Simulation summary

amorphous InGaZnO4, O atom (of those within 4 Å) whose 1s level changes most at an O vacancy (charge 0) by r2SCAN with a full core hole (remark: such values missed their lab check; a learned potential made the glass; some sites may ionize in a larger cell; some sites include a lasting rearrangement of the glass) -> photon energy at which the O K-edge absorption cross-section rises to 0.25 Mb (mean of the 5 sites where the absorber is bonded to 1 In, 1 Ga and 2 Zn, 1 eV broadening, calibrated on the experimental ZnO peak) 532.07 eV, mean O K-edge onset energy of the 4 sites coordinated by 1 In and 3 Zn (at a cross section of 0.25 Mb, 1 eV broadening, aligned to the experimental ZnO peak) 531.65 eV, centroid of the O K-edge X-ray absorption spectrum between 528 and 548 eV, broadened by 1 eV, aligned to the experimental peak of ZnO and averaged over 64 sites 538.51 eV, normalized first moment of the O K-edge XAS over 528–548 eV (1 eV broadening, energy axis aligned to the experimental ZnO peak, lowest of 64 sites) 537.88 eV, center of gravity of the O K-edge absorption spectrum between 528 and 548 eV (broadened by 1 eV, calibrated against the measured peak of ZnO, highest of 64 sites) 538.84 eV, dispersion (1 s.d.) of oxygen K-edge X-ray absorption centroids across 64 sites 0.21 eV
amorphous oxide with a metal composition of In:Ga:Zn = 1:3:6, O atom (neighbours Ga at 1.85 Å (which has 3 O), Zn at 1.99 Å (4 O), In at 2.17 Å (5 O); 2.41 Å from the defect) at an O vacancy (charge 0; the missing O was bonded to 1 In, 2 Ga and 1 Zn; nearest metals Ga at 1.7 Å, Ga at 1.7 Å, Zn at 1.8 Å, In at 2.7 Å and Ga at 3.2 Å), broadened by 1 eV, energy scale aligned to the experimental peak of ZnO by r2SCAN with half a core hole (remark: such values missed their lab check; a learned potential made the glass) -> O K-edge XANES onset energy at σ = 0.25 Mb 531.17 eV, spectral centroid Ec of the oxygen K-edge absorption in the range 528 to 548 eV 538.54 eV, O K-edge XANES peak energy (peak 1 of 2) 534.8 eV, E_peak (O K-edge XAS, 2nd of 2 peaks) 540.6 eV
amorphous oxide with a metal composition of In:Ga:Zn = 3:1:1, O atom (neighbours Ga at 1.83 Å (which has 4 O), Ga at 2.06 Å (5 O), In at 2.07 Å (5 O)), quenched structure 3, no defects, broadening of 1 eV, energy axis shifted so the ZnO peak matches experiment by LAK with a full core hole on r2SCAN geometries (remark: such values missed their lab check; a learned potential made the glass) -> O K-edge XANES onset energy at σ = 0.25 Mb 531.55 eV, spectral centroid Ec of the oxygen K-edge absorption in the range 528 to 548 eV 538.62 eV, O K-edge XANES peak energy (peak 1 of 3) 534.7 eV, E_peak (O K-edge XAS, 2nd of 3 peaks) 539.9 eV, hν at O K-edge XAS peak 3 of 3 544.2 eV
amorphous In-Ga-Zn oxide (In:Ga:Zn = 4:2:3), O atom (neighbours Ga at 1.83 Å (which has 4 O), In at 2.19 Å (6 O), In at 2.24 Å (6 O), Zn at 2.33 Å (5 O)), defect-free, quenched sample 3, 1 eV broadening, energy scale calibrated to ZnO's measured peak by LAK with a full core hole on r2SCAN geometries (remark: such values missed their lab check; a learned potential made the glass) -> O K-edge XANES onset energy at σ = 0.25 Mb 532.13 eV, spectral centroid Ec of the oxygen K-edge absorption in the range 528 to 548 eV 538.14 eV, O K-edge XANES peak energy (peak 1 of 2) 534.2 eV, E_peak (O K-edge XAS, 2nd of 2 peaks) 536.9 eV
non-crystalline In-Ga oxide of metal composition In:Ga = 1:1, O atom (neighbours Ga at 1.88 Å (which has 5 O), Ga at 2.02 Å (5 O), In at 2.20 Å (6 O), In at 2.23 Å (5 O)), quenched structure 2, no defects, broadening of 1 eV, energy axis shifted so the ZnO peak matches experiment by r2SCAN with a full core hole (remark: such values missed their lab check; a learned potential made the glass) -> O K-edge XANES onset energy at σ = 0.25 Mb 532.53 eV, spectral centroid Ec of the oxygen K-edge absorption in the range 528 to 548 eV 538.59 eV, O K-edge XANES peak energy (peak 1 of 3) 534.8 eV, E_peak (O K-edge XAS, 2nd of 3 peaks) 537.5 eV, hν at O K-edge XAS peak 3 of 3 539.6 eV
amorphous oxide with a metal composition of In:Ga:Zn = 2:2:1, O atom (neighbours Ga at 1.88 Å (which has 5 O), In at 2.09 Å (5 O), In at 2.23 Å (6 O)), quenched structure 1, no defects, broadening of 1 eV, energy axis shifted so the ZnO peak matches experiment by LAK with a full core hole on r2SCAN geometries (remark: such values missed their lab check; a learned potential made the glass) -> O K-edge XANES onset energy at σ = 0.25 Mb 531.57 eV, spectral centroid Ec of the oxygen K-edge absorption in the range 528 to 548 eV 538.48 eV, O K-edge XANES peak energy (peak 1 of 2) 534.3 eV, E_peak (O K-edge XAS, 2nd of 2 peaks) 536.1 eV
amorphous Ga2O3, O atom (neighbours Ga at 1.85 Å (which has 4 O), Ga at 1.97 Å (5 O), Ga at 2.13 Å (6 O)), quenched structure 3, no defects, broadening of 1 eV, energy axis shifted so the ZnO peak matches experiment by r2SCAN with a full core hole (remark: such values missed their lab check; a learned potential made the glass) -> O K-edge XANES onset energy at σ = 0.25 Mb 532.64 eV, spectral centroid Ec of the oxygen K-edge absorption in the range 528 to 548 eV 538.50 eV, O K-edge XANES peak energy (peak 1 of 2) 534.6 eV, E_peak (O K-edge XAS, 2nd of 2 peaks) 538.4 eV
amorphous oxide with a metal composition of In:Ga:Zn = 2:1:2, O atom (neighbours Ga at 1.82 Å (which has 5 O), Zn at 1.87 Å (4 O), Zn at 1.95 Å (5 O)), quenched structure 2, no defects, broadening of 1 eV, energy axis shifted so the ZnO peak matches experiment by LAK with a full core hole on r2SCAN geometries (remark: such values missed their lab check; a learned potential made the glass) -> O K-edge XANES onset energy at σ = 0.25 Mb 532.04 eV, spectral centroid Ec of the oxygen K-edge absorption in the range 528 to 548 eV 538.67 eV, O K-edge XANES peak energy (peak 1 of 4) 534.5 eV, E_peak (O K-edge XAS, 2nd of 4 peaks) 537.0 eV, hν at O K-edge XAS peak 3 of 4 541.2 eV, 4th peak energy in O K-XANES (of 4 peaks) 544.6 eV
non-crystalline In-Zn oxide of metal composition In:Zn = 1:3, O atom (neighbours In at 2.16 Å (which has 6 O), In at 2.16 Å (6 O), In at 2.18 Å (5 O), In at 2.32 Å (6 O)), quenched structure 1, no defects, broadening of 1 eV, energy axis shifted so the ZnO peak matches experiment by LAK with a full core hole on r2SCAN geometries (remark: such values missed their lab check; a learned potential made the glass) -> O K-edge XANES onset energy at σ = 0.25 Mb 531.59 eV, spectral centroid Ec of the oxygen K-edge absorption in the range 528 to 548 eV 538.24 eV, O K-edge XANES peak energy (peak 1 of 3) 534.2 eV, E_peak (O K-edge XAS, 2nd of 3 peaks) 537.5 eV, hν at O K-edge XAS peak 3 of 3 545.1 eV
non-crystalline In-Zn oxide of metal composition In:Zn = 1:1, O atom (neighbours Zn at 2.04 Å (which has 4 O), Zn at 2.07 Å (4 O), In at 2.15 Å (5 O), In at 2.21 Å (6 O); 2.74 Å from the defect) at an O vacancy (charge 0; the missing O was bonded to 2 In and 2 Zn; nearest metals Zn at 1.6 Å, In at 2.0 Å, Zn at 2.1 Å, In at 2.3 Å and Zn at 3.4 Å), broadened by 1 eV, energy scale aligned to the experimental peak of ZnO by LAK with a full core hole on r2SCAN geometries (remark: such values missed their lab check; a learned potential made the glass; it may ionize in a larger cell) -> O K-edge XANES onset energy at σ = 0.25 Mb 531.29 eV, spectral centroid Ec of the oxygen K-edge absorption in the range 528 to 548 eV 538.21 eV, O K-edge XANES peak energy (peak 1 of 2) 533.2 eV, E_peak (O K-edge XAS, 2nd of 2 peaks) 537.2 eV
amorphous In2O3, O atom (neighbours In at 2.09 Å (which has 6 O), In at 2.15 Å (6 O), In at 2.18 Å (6 O), In at 2.32 Å (6 O)), quenched structure 2, no defects, broadening of 1 eV, energy axis shifted so the ZnO peak matches experiment by LAK with a full core hole on r2SCAN geometries (remark: such values missed their lab check; a learned potential made the glass) -> O K-edge XANES onset energy at σ = 0.25 Mb 531.48 eV, spectral centroid Ec of the oxygen K-edge absorption in the range 528 to 548 eV 538.27 eV, O K-edge XANES peak energy (peak 1 of 2) 534.0 eV, E_peak (O K-edge XAS, 2nd of 2 peaks) 538.0 eV
non-crystalline In-Ga oxide of metal composition In:Ga = 3:1, O atom (neighbours Ga at 1.78 Å (which has 4 O), In at 2.06 Å (6 O), In at 2.08 Å (5 O)), quenched structure 4, no defects, broadening of 1 eV, energy axis shifted so the ZnO peak matches experiment by r2SCAN with a full core hole (remark: such values missed their lab check; a learned potential made the glass) -> O K-edge XANES onset energy at σ = 0.25 Mb 532.18 eV, spectral centroid Ec of the oxygen K-edge absorption in the range 528 to 548 eV 538.87 eV, O K-edge XANES peak energy (peak 1 of 3) 533.9 eV, E_peak (O K-edge XAS, 2nd of 3 peaks) 539.9 eV, hν at O K-edge XAS peak 3 of 3 544.0 eV
amorphous In-Ga-Zn oxide (In:Ga:Zn = 1:1:4), O atom (neighbours Zn at 1.95 Å (which has 4 O), In at 2.09 Å (5 O), In at 2.15 Å (6 O), Zn at 2.31 Å (5 O)), defect-free, quenched sample 1, 1 eV broadening, energy scale calibrated to ZnO's measured peak by r2SCAN with half a core hole (remark: such values missed their lab check; a learned potential made the glass) -> O K-edge XANES onset energy at σ = 0.25 Mb 531.64 eV, spectral centroid Ec of the oxygen K-edge absorption in the range 528 to 548 eV 538.37 eV, O K-edge XANES peak energy (peak 1 of 4) 533.9 eV, E_peak (O K-edge XAS, 2nd of 4 peaks) 537.0 eV, hν at O K-edge XAS peak 3 of 4 543.4 eV, 4th peak energy in O K-XANES (of 4 peaks) 546.6 eV
amorphous oxide with a metal composition of In:Ga:Zn = 3:1:2, O atom (neighbours Zn at 1.98 Å (which has 4 O), In at 2.16 Å (5 O), In at 2.17 Å (6 O), In at 2.59 Å (5 O)), quenched structure 2, no defects, broadening of 1 eV, energy axis shifted so the ZnO peak matches experiment by r2SCAN with half a core hole (remark: such values missed their lab check; a learned potential made the glass) -> O K-edge XANES onset energy at σ = 0.25 Mb 530.88 eV, spectral centroid Ec of the oxygen K-edge absorption in the range 528 to 548 eV 538.50 eV, O K-edge XANES peak energy (peak 1 of 4) 532.5 eV, E_peak (O K-edge XAS, 2nd of 4 peaks) 534.2 eV, hν at O K-edge XAS peak 3 of 4 536.8 eV, 4th peak energy in O K-XANES (of 4 peaks) 545.5 eV
amorphous oxide with a metal composition of In:Ga:Zn = 4:1:1, mean spectrum of 8 random O atoms, quenched structure 1, no defects, broadening of 1 eV, energy axis shifted so the ZnO peak matches experiment by r2SCAN with half a core hole (remark: such values missed their lab check; a learned potential made the glass) -> O K-edge XANES onset energy at σ = 0.25 Mb 531.44 eV, spectral centroid Ec of the oxygen K-edge absorption in the range 528 to 548 eV 538.61 eV, O K-edge XANES peak energy (peak 1 of 2) 534.1 eV, E_peak (O K-edge XAS, 2nd of 2 peaks) 537.5 eV
amorphous oxide with a metal composition of In:Ga:Zn = 5:1:3, O atom (neighbours Ga at 1.84 Å (which has 5 O), In at 2.10 Å (5 O), In at 2.11 Å (5 O)), quenched structure 4, no defects, broadening of 1 eV, energy axis shifted so the ZnO peak matches experiment by r2SCAN with a full core hole (remark: such values missed their lab check; a learned potential made the glass) -> O K-edge XANES onset energy at σ = 0.25 Mb 531.90 eV, spectral centroid Ec of the oxygen K-edge absorption in the range 528 to 548 eV 538.45 eV, O K-edge XANES peak energy (peak 1 of 3) 534.9 eV, E_peak (O K-edge XAS, 2nd of 3 peaks) 536.5 eV, hν at O K-edge XAS peak 3 of 3 538.0 eV
amorphous oxide with a metal composition of In:Ga:Zn = 5:1:6, O atom (neighbours Ga at 1.92 Å (which has 4 O), Zn at 2.16 Å (4 O), In at 2.20 Å (5 O), In at 2.25 Å (5 O)), quenched structure 2, no defects, broadening of 1 eV, energy axis shifted so the ZnO peak matches experiment by r2SCAN with a full core hole (remark: such values missed their lab check; a learned potential made the glass) -> O K-edge XANES onset energy at σ = 0.25 Mb 532.21 eV, spectral centroid Ec of the oxygen K-edge absorption in the range 528 to 548 eV 537.92 eV, energy position E_max of the only O K-edge XAS maximum 533.9 eV